With DFT-HSE06, we obtain for rhombohedral CaSrNCl (R3m, no. 160) (remark: doubtful) a harmonic mean of the directional hole effective masses of 2.691 m_0.
Calculations on Pd2Al (Pnma) with mTASK yield a density of electronic states g(E) within roughly 0.4 eV on either side of the Fermi level of 0.327 states/eV per atom.
With DFT-r2SCAN, we obtain for a S substitutional (SC) in 3R graphite (carbon) (substitution level 1/50) (remark: doubtful: it includes the strain energy of another functional's geometry) a substitution energy of 4.1 eV.
With PET-OMAD-S (machine-learned potential), we obtain for rhombohedral Rh₃IrCaSr (R3m, no. 160) a ΔE_mix vs. R-3m Ca₂IrRh₃ and R-3m Sr₂IrRh₃ of 8.946 meV per atom.
With DFT-r2SCAN, we obtain for RhNiCu4 (P4/mmm) a lowest zone-center optical phonon frequency (negative if imaginary) of 86.48 1/cm.
With WC, we obtain for a substitutional Se impurity at the S site (SeS) in monoclinic Na₂KPO₃S (Cm, no. 8) (substitution level 1/4) (remark: doubtful: it includes the strain energy of another functional's geometry) a substitution energy of 0.4 eV.
Calculations on the (010) surface of Fe5As (Cmmm) (17.8 Å film) with DFT-PBEsol yield a magnetic moment per atom of 1.7 μB/atom.
With PBEsol+D3, we obtain for monoclinic HgZnAu₄Ge₂S₈ (Pm, no. 6) (remark: doubtful: it includes the strain energy of another functional's geometry) a formation energy of -0.2 eV atom⁻¹.
With DFT (LDA), we obtain for Cd substituting for In (6-fold site) in CaMg6In4 (P-6m2) (1 in 12) a density of electronic states g(E) within roughly 0.4 eV on either side of the Fermi level of 0.351 states/eV per atom.
With r2SCAN+SOC, we obtain for the tetragonal Pb₂Lu(001) surface (I4/mmm, no. 139) (thickness t = 11.0 Å) (remark: doubtful) a density of electronic states g(E) within roughly 0.2 eV on either side of the Fermi level of 0.780 states/eV per atom.
With DFT-HSE06, we obtain for a substitutional Pt impurity at the Au site (PtAu) in monoclinic Au₂RhSr₈ (C2/m, no. 12) (substitution level 1/6) a density of electronic states g(E) within roughly 0.4 eV on either side of the Fermi level of 0.550 states/eV per atom.
Calculations on a substitutional P impurity at the S site (PS) (site 3 of 3) in monoclinic W₂TaS₅Se (Cm, no. 8) (doped with 20% phosphorus) with rVV10 yield a density of electronic states g(E) within roughly 0.4 eV on either side of the Fermi level of 0.564 states/eV per atom.
With rVV10, we obtain for neutral Se on the Al site (SeAl) in orthorhombic AlInSe₃ (Cmc2₁, no. 36) (vs. pure elements, 30 atoms/cell) a formation energy of 3.2 eV.
With DFT-PBEsol, we obtain for triclinic Bi₈S₉O₃ (P1, no. 1) a calculated bandgap energy of 1.3 eV.
With MACE-MPA-0 (machine-learned potential), we obtain for trigonal Ni₂YMgSi₂ (P-3m1, no. 164) (remark: without LO-TO splitting) a highest phonon wavenumber at q = 0 (without LO–TO splitting) of 334 1/cm.
With DFT-PBEsol, we obtain for tetragonal BaSe₂S (P-42₁m, no. 113) a cell volume per atom of 26 Å3/atom.
Calculations on a substitutional Ti impurity at the Cr site (TiCr) in tetragonal SnNi₆Cr (P4/mmm, no. 123) (substitution level 1/4) with r2SCAN+rVV10 yield a density of electronic states g(E) within roughly 0.4 eV on either side of the Fermi level of 0.930 states/eV per atom, a spin polarization near the Fermi level of 32.33 %, a net magnetic moment of the simulation cell (spin only) of 6.719 μB and a largest on-site spin moment of 2.472 μB.
Calculations on the tetragonal NiIrCaP₂(100) surface (I-4m2, no. 119) (thickness t = 5.9 Å) with TM yield a density of electronic states g(E) within roughly 0.2 eV on either side of the Fermi level of 0.535 states/eV per atom.
With r2SCAN+D3(BJ), we obtain for a substitutional Bi impurity at the Sn site (BiSn) in trigonal SnNbS₂Se₂ (P-3m1, no. 164) (substitution level 1/4) an a-axis lattice constant of 3.617 angstrom, a unit-cell parameter c of 12.07 angstrom, an average bond length at the dopant site (6 nearest neighbors) of 2.690 angstrom and an atomic volume change ΔΩ/Ω0 of 1.718 %.
With DFT-HSE06, we obtain for the tetragonal Ag₂MgSiS₄(100) surface (I-42m, no. 121) (thickness t = 5.5 Å) a surface energy σ of 0.3 J/m2.
With DFT-r2SCAN, we obtain for an atomically thin sheet of tetragonal CrCu₂Se₄ (I-42m, no. 121) (1L) a conduction band minimum below the vacuum level of 4.8 eV.
Calculations on TaNiGa (P-62m) with BEEF-vdW yield a density of electronic states g(E) within roughly 0.2 eV on either side of the Fermi level of 0.472 states/eV per atom.
Calculations on a substitutional S impurity at the Cl site (SCl) (site 1 of 3) in orthorhombic ordered RuCl₂.₅Br₀.₅ (Amm2, no. 38) (substitution level 1/20) with BEEF-vdW (remark: doubtful: it includes the strain energy of another functional's geometry) yield a substitution energy of 0.7 eV.
With DFT (LDA), we obtain for an atomically thin sheet of monoclinic CoAsO₄ (C2/m, no. 12) (1L) a calculated smallest valence-to-conduction band gap at the same k-point of 1.166 eV.